Calculated properties

MgZnO2 in Pmmn; r2SCAN meta-GGA; energy gain upon hole self-trapping 0.31 eV; separation between the STH level and the top of the valence band 1.25 eV
Ti4CoBe3 in R-3m, (12-38) surface; r2SCAN meta-GGA; E_vac − EF 3.74 eV